{"formula": "zincblende Si₀.₅Ge₀.₅", "sg": "F4̄3m, no. 216", "case": "point defect Fe_{Si}, an ordered alloy, charge 0, spin 2, about C3v symmetry", "xc": "PBEsol on HSE06 geometries", "remark": "not a gapped ground state in this method", "net spin magnetization summed over all Fe sites [electrons]": 3.26, "net spin magnetization summed over all Ge sites [electrons]": 0.40, "net spin magnetization summed over all Si sites [electrons]": 0.34}